the gas-phase dissociative ionization e⁻ + WOCl4(SMe2) → WOCl3(SMe2)⁺ + Cl + 2 e⁻
functional: PBE0-D3(BJ)//ωB97X-D3(BJ)
remark: not checked against measurements
0 K thermochemical threshold energy: 9.96 eV

gaseous GaC7H17O2 in the saturated vapor over solid Ga2(mmp)2(Me)4, hypothetical molecular crystal, P21/c, primitive cell containing 2 f.u., structure prototype: the In analog
functional: r2SCAN-D4//rev-vdW-DF2
remark: the same calculation in rev-vdW-DF2 missed its lab check on differences between like compounds; melting and decomposition are ignored; this method overstates metal-organics' vapor pressures, on average over tenfold
molar fraction at a saturation vapour pressure of 1 Torr: 0.00037

gas-phase reaction [GaMe2(NH2)]2 → 2 GaMe2(NH2)
functional: PBE0-D3(BJ)
remark: not checked against measurements
dissociation enthalpy at 298 K: 186.0 kJ/mol
entropy change of the reaction at 298 K and 1 bar: 219 J/(mol K)

amorphous In-Ga-Zn oxide (In:Ga:Zn = 1:1:2), O atom (bonded to 1 In, 1 Ga and 1 Zn; 1.81 Å from the defect) at interstitial H (charge +1; as a hydroxyl; nearest metals Ga at 2.4 Å, Ga at 2.6 Å, In at 2.8 Å, Zn at 3.1 Å and In at 3.3 Å)
functional: r2SCAN
remark: not checked against measurements; a learned potential made the glass; without the cell's charged background, about 0.2 eV higher per unit of positive charge; with the core hole its sign may differ
O 1s binding energy shift without final-state effects, relative to the O average in the defect-free film: 0.07 eV
initial-state ΔBE(O 1s) vs. the same atom without the defect: 0.32 eV

monoclinic hafnium oxide in No. 14, C_i, overall spin moment 1 μB when the defect charge is -3, 0 μB when it is -4, metastable arrangement when it is -3
functional: HSE06
remark: one charge is never the lowest (negative U); the same atoms are lower as another defect; the host also self-traps holes; such energies were too low in their lab check
vertical transition energy for radiative hole capture, initial charge state -4: 2.66 eV
vertical valence-band-to-defect transition energy, initial charge -3: 5.24 eV

a-InGaZnO (In:Ga:Zn = 2:2:1), Ga atom (bonded to 4 O; 3.24 Å from the defect) at interstitial H (charge -1; as H on metal; nearest metals In at 1.9 Å, In at 2.0 Å, In at 2.2 Å, Zn at 2.9 Å and Ga at 3.2 Å)
functional: HSE06 on r2SCAN geometries
remark: such values missed their lab check; a learned potential made the glass; usually not the lowest form at this charge
⁷¹Ga quadrupolar coupling constant C_Q: 17.0 MHz

clean TiN(100) surface after addition of 5.6 F/nm², recoil ejection of F from the surface, individual trajectory of fluorine recoiling perpendicularly outward from the very top of the slab, initial kinetic energy 6.625 eV, 1 F–Ti bond to the surface, 0 K, 0.71 nm² cell
functional: r2SCAN molecular dynamics
remark: the fragment may still share charge with the slab where its flight was stopped
ΔE_pot at 6.85 fs: 1.47 eV
ΔE_pot at 14.96 fs: 3.09 eV
ΔE_pot at 23.1 fs: 4.06 eV
ΔE_pot at 34.72 fs: 4.78 eV
ΔE_pot at 47.89 fs: 5.03 eV

hydroxyl-terminated monoclinic ZrO2(-111) with 2.3 terminal and 2.3 bridged OH per nm² plus 2.3 coadsorbed H2O per nm², band of the torsion of OH2 bonded to Zr (3 modes per cell), slab model with a cell area of 1.3 nm²
functional: r2SCAN+rVV10
remark: such values missed their lab check in r2SCAN+rVV10
intensity-weighted band centre (harmonic): 518 cm-1
harmonic wavenumber after deuteration (H → D): 376 cm-1

pristine Ru(0001), reaction [C5H14NSi]* + Hf(OtBu)4 → OtBu* + [C5H14NSi]Hf(OtBu)3* (Hf(OtBu)4 = tetrakis(tert-butoxo)hafnium) at a full inhibitor layer of (dimethylamino)trimethylsilane (bound by SiMe3(NMe2) → SiC5H14N* + ½ H2; 1.9 per nm²), surface cell area 1.57 nm², p = 10 Pa
functional: transition-state theory on optB88-vdW//r2SCAN+rVV10
remark: not checked against measurements; a structure isn't fully relaxed; from a constrained structure, not a true saddle; the final products' energy is unknown; with estimated vibrations
log10 of the net turnover frequency in s⁻¹ at 150 °C, neglecting competing reactions: -24.8
log10 of the net turnover frequency in s⁻¹ at 250 °C, neglecting competing reactions: -21.1
log10 of the net turnover frequency in s⁻¹ at 350 °C, neglecting competing reactions: -18.5

aqueous Si–N bond cleavage in Si(NH2)(OH)2-N(SiH3)2 (Si3N4 cluster model) by H2O with the assistance of H3PO4, 3 extra explicit H2O, [etchant] = 1 M, associative pathway
functional: PBE0-D3(BJ)/SMD//B3LYP-D4
remark: this method missed its lab check; the change with temperature is unreliable; ωB97M-V's Si-N barriers are far below those from measured etch rates
log10 k (Eyring, per bond, k in s⁻¹, 80 °C, 1 M etchant): 7.8
log10 k (Eyring, per bond, k in s⁻¹, 160 °C, 1 M etchant): 7.3

orthorhombic SrAg2 intermetallic in No. 74, r²SCAN geometry, a < b < c setting
functional: r2SCAN + Boltzmann transport with a constant mean free path
remark: not checked against measurements
transverse orbital magnetoresistance ratio averaged over three axes for field times mean free path of 100 T nm: 2.2 %
transverse orbital magnetoresistance ratio averaged over three axes for field times mean free path of 1000 T nm: 51 %
orbital Δρ_∥/ρ_0 averaged over three axes at Bℓ = 100 T·nm: 1.2 %
orbital Δρ_∥/ρ_0 averaged over three axes at Bℓ = 1000 T·nm: 18 %

gas-phase reaction VFCl3 → VCl3 + F
functional: r2SCAN-D4//PBE0-D3(BJ)
bond dissociation energy at 298 K (as an enthalpy): 479.1 kJ/mol